1. SiH3CH3* → SiH2CH3* + H* step on CsCl-type RuSi(110) with Ru/Si termination and a PF3 precoverage of 3.1 nm⁻², periodic surface cell of 0.97 square nanometres: r2SCAN+rVV10//rev-vdW-DF2 (remark: the same calculation in rev-vdW-DF2 missed its lab check on clean surfaces' barriers) reverse E_a relative to isolated adsorbed products 0.47 eV, E_TS − E(gas-phase reactant) -1.18 eV, transition-state destabilization relative to the clean surface, both energies referenced to the gas (positive = less stable) 0.23 eV
2. wurtzite ZnO in P63mc, Cu on Zn's site next to interstitial Li, charge +1, spin 1/2, about C1 symmetry, nucleus: Cu with 4 O at 1.87 to 2.29 Å and 1 Li at 2.41 Å, part of the defect and with the most spin: DD-PBE0 on HSE06 geometries site spin magnetisation (Voronoi-cell integration) 0.756 electrons
3. reaction Ni(CH2CHCH2)(Cp)* → Ni(cyclo[CCHCHCHCH])(CH2CHCH2)* + H* on Ni-terminated δ-Ni2Si(100) (axes b < a < c) precovered with 5.7 CH3 per nm², periodic surface cell of 1.05 square nanometres: RPBE//rev-vdW-DF2 (remark: the layer rearranges into a higher form than its reference, and a lower one may exist; the barrier may be too low, as DFT didn't follow the whole path; the reactant is unbound in this method, so this means little) E_TS − E_IS, with the adsorbed reactant as initial state 0.85 eV
4. H_i in the interface region of Al2O3 on As-terminated GaAs(001), in GaAs at a distance of 1.0 Å from its lower As-terminated (001) interface with Al2O3 (no. 2), 1-fold As-coordinated at q = +1, 1-fold at q = -1: TASK (remark: one site in one model; the same calculation in HSE06 missed its lab check) U_eff = E(q+1) + E(q−1) − 2E(q) at q = 0 -0.46 eV